DFT results

| Formula | Space group | Functional | Result |
|---|---|---|---|
| η6-Cu5Sn4 | - | DFT-r2SCAN | resistivity × MFP, worst axis 15.1 ×10⁻¹⁶ Ω m² |
| Rh4ZnSi2 | P4/mmm | DFT-r2SCAN | resistivity × MFP, worst axis 11.5 ×10⁻¹⁶ Ω m² |
| zeta-MnZn13 | - | DFT-r2SCAN | resistivity × MFP, worst axis 42.2 ×10⁻¹⁶ Ω m² |
| AgSe3Y4 | Cmmm, No. 65 | DFT-r2SCAN | resistivity × MFP, worst axis 23.4 ×10⁻¹⁶ Ω m² |
| NiCu5Al6 | Cmmm | DFT-r2SCAN | resistivity × MFP, worst axis 15.0 ×10⁻¹⁶ Ω m² |
| Ni3Pt | P63/mmc, No. 194 | DFT-r2SCAN | resistivity × MFP, worst axis 8.72 ×10⁻¹⁶ Ω m²; spin polarisation of the current 52 % |
| Bi4Rh3Sr2 | Fmmm, No. 69 | r2SCAN+rVV10 | resistivity × MFP, worst axis 66.4 ×10⁻¹⁶ Ω m²; spin polarisation of the current 40 % |
| Ca3Mg5 | Cmmm, No. 65 | DFT-r2SCAN | resistivity × MFP, worst axis 15.8 ×10⁻¹⁶ Ω m² |